Q: What does DFT-r2SCAN give for Ba21Ge2O5 (space group Fd-3m)?
A: The d_NN(Ba–O) is 2.66 Å, the d_NN(Ba–Ge) is 3.75 Å and the nearest-neighbour spacing d(Ba–Ba) is 3.76 Å.

Q: What does r2SCAN+U give for Co3U2O8 (space group Pnnm)?
A: The ⟨q_Bader⟩(Co) is 1.41 e, the ⟨q_Bader⟩(U) is 2.85 e and the ⟨q_Bader⟩(O) is -1.24 e.